Computed values

Q: What does PBEsol give for a single Au adatom at a B step (with a triangular microfacet) of Rh(111)?
A: The d(Rh)_min at the bottom of the step is 2.68 Å, the Bader atomic charge at the step foot is -0.21 e and the absolute Hirshfeld spin magnetic moment at the base of the step is 0.00 Bohr magnetons.